- Si diffusion along the Σ11 (332)[1-10] symmetric tilt grain boundary in bcc W: GGA-PBEsol (remark: the same calculation in r2SCAN missed its lab check) migration barrier of the pair of substitutional Si and a vacancy on W sites (along [1-10]) 2.33 eV, migration barrier of the pair of substitutional Si and a vacancy on W sites (along [11-3]) 1.93 eV, migration barrier of the Si interstitial or interstitialcy (along [1-10]) 3.49 eV, migration barrier of the Si interstitial or interstitialcy (along [11-3]) 2.12 eV